Computed values

CaLa2Ga in P4mm was studied in DFT-r2SCAN, where its mean density of states in a window of roughly ±0.2 eV centred on E_F equals 0.906 states/eV per atom, its mean Fermi speed equals 2.599 10⁵ m/s, its direction-averaged ω_p equals 2.529 eV, its basal-plane Drude plasma energy ħω_p equals 2.934 eV, its free-carrier plasma energy in the c direction equals 1.404 eV and its ⟨ρλ⟩ (orientational average) equals 27.30 10⁻¹⁶ Ω m².

Within r2SCAN+D3(BJ), LuYO3 in P21/m is found to have a mean atomic volume of 16 Å³/atom.

Within DFT-PBEsol, MgZn5O6 in P31m is found to have a bulk modulus B_0 of 140 GPa.

Within MACE-MPA-0+D3(BJ) (machine-learned potential), Cs2SrMg2S4 in C2/m (+1.6% (001) biaxial strain, out-of-plane dimension fixed) is found to have a lowest q = 0 optical phonon frequency ν_opt (minus sign if imaginary) of 37.71 cm⁻¹.

LiIrS2 in P63/mmc was studied in DFT (LDA) (remark: doubtful: it includes the strain energy of another functional's geometry), where its formation energy per atom equals -0.8 eV atom⁻¹.

Within DFT-HSE06, magnesium orthosilicate (Mg2SiO4) in P-3m1 (+1.5% (0001) biaxial strain, out-of-plane dimension fixed) is found to have a calculated energy band gap of 6.5 eV. Experiment gives unstrained Mg2SiO4 (forsterite, Pnma) a band gap of 8.7 eV (300 K, normal-incidence specular reflectance).

Within DFT (LDA), AgInRuH6 in P312 (using the KInRuH6 cell parameters) (remark: doubtful: this method may have relaxed the cell to another structure than the given one) is found to have a calculated energy band gap of 0.2 eV.

CdSbO2F in P21/m was studied in DD-r2SCANH+SOC, where its calculated E_g (direct) equals 4.200 eV.

Within r2SCAN+D4, Mg2Hg2Se3Te in P3m1 (ε_biax = +1% in the (0001) plane) is found to have an elastic strain energy of 1.400 meV per atom and an average in-plane normal stress (+ tensile, − compressive) of 0.776 GPa.

Within PBEsol+D3, Mg2B in P-3m1 is found to have a mean density of states in a window of roughly ±0.2 eV centred on E_F of 0.295 states/eV per atom.

Within DFT-HSE06, TaCo2B2 in I4/mmm (-1.5% biaxial strain in the (110) plane) is found to have a calculated energy band gap of 0.0 eV.

Cu2ZnIn2Se4S in Cm was studied in HSE12s+SOC, where its calculated energy band gap equals 1.2 eV.